With DFT (r2SCAN), we obtain for CoAgAl2(10-10) surface (P-3m1, #164) (d_slab = 9.8 Å) an average nearest-neighbor distance of 2.477 angstrom, a distance between the top and bottom atomic planes of the slab of 7.928 angstrom and a minimum atomic pair distance r_min of 2.364 angstrom.
Calculations on the (110) surface of Ti2NbIn (P4/mmm) (4.7 Å film) with MS1 yield an electronic density of states near the Fermi level (within about 0.2 eV) of 1.393 states/eV per atom.
Calculations on the (110) surface of TiIrPdCu (F-43m) (4.3 Å film) with DFT (r2SCAN) yield an average nearest-neighbor distance of 2.510 angstrom, a distance between the top and bottom atomic planes of the slab of 2.295 angstrom and a minimum atomic pair distance r_min of 2.464 angstrom.
With DFT (r2SCAN), we obtain for HfTiNbSn(110) surface (P4mm, #99) (d_slab = 4.9 Å) an average nearest-neighbor distance of 2.765 angstrom, a distance between the top and bottom atomic planes of the slab of 3.225 angstrom and a minimum atomic pair distance r_min of 2.620 angstrom.
With DFT (r2SCAN), we obtain for a neutral Sr vacancy (next to 4 H and 5 O) in Sr2AlO3H (I4mm) (35-atom cell) a net spin magnetisation per cell of 2 μB and a max. atomic spin moment m_s of 0.216 μB.
With rVV10, we obtain for a neutral B antisite on the C site (BC) in UB2C (Pmma, #51) (32-site supercell) an electronic density of states near the Fermi level (within about 0.4 eV) of 0.949 states/eV per atom and a spin polarization P close to the Fermi level of 19.52 %.
With MACE-MPA-0 (machine-learned potential), we obtain for a neutral Ca vacancy in Ca2Rh3PtSn4 (P-4m2) (30-atom cell, from the pure elements) (remark: doubtful: it relaxed to a cell whose proportions differ from the given one's by over 8%) a formation energy of 2.9 eV.
Calculations on Au2Cu(001) surface (I4/mmm, #139) (d_slab = 11.4 Å) with TASK yield a WF of 4.6 eV.
Calculations on a neutral Sn vacancy (site 2 of 2) in HfSn3O8 (Immm) (24-atom cell) with DFT-LDA yield a net spin magnetisation per cell of 4 μB and a max. atomic spin moment m_s of 0.738 μB.
With DFT (PBEsol), we obtain for Mg4AlSn (P4/mmm, #123) an elastic tensor component C33 of 64.64 GPa, an elastic tensor component C44 of 27.91 GPa, a VRH Poisson's ratio of 0.277, a polycrystalline longitudinal sound velocity of 5.146 km/s, a transverse sound velocity v_t of the polycrystalline aggregate of 2.858 km/s and a θ_D from the mean sound velocity of 324.9 K.
Calculations on a neutral missing Cl atom (VCl) in vacancy-ordered double perovskite K2TiCl6 (Fm-3m, #225) (36-site supercell) with DFT (r2SCAN) yield a theoretical widest gap in the density of states around E_F of 2.302 eV and a theoretical gap between the highest occupied and lowest unoccupied levels of 0.000 eV.
With LC-ωPBE, we obtain for Li7AuN2 (Cmmm, #65) a theoretical widest gap in the density of states around E_F of 3.620 eV and a theoretical gap between the highest occupied and lowest unoccupied levels of 3.620 eV.
Calculations on the (001) surface of CrBr2 (P42/mnm) (3.7 Å film) with r2SCAN+SOC yield an EA of 5.1 eV.
With DFT (r2SCAN), we obtain for YRhP (I41md, #109) a cell length a of 3.953 angstrom, a cell length c of 14.19 angstrom, a crystal density of 6.674 g/cm3, an average nearest-neighbor distance of 2.547 angstrom and an average distance from Y to its 12 nearest neighbors of 3.051 angstrom.
With vdW-DF3-opt1, we obtain for SrCa5S6(010) surface (C2/m, #12) (d_slab = 6.0 Å) (remark: doubtful: it includes the strain energy of another functional's geometry) a surface formation energy of 1.2 J/m2.
With DFT (PBEsol), we obtain for V substituting for Ti in TiCo (Pm-3m) (1 in 16) an electronic density of states near the Fermi level (within about 0.4 eV) of 1.126 states/eV per atom, a spin polarization P close to the Fermi level of 13.66 %, a net spin magnetisation per cell of 12.95 μB and a max. atomic spin moment m_s of 1.095 μB.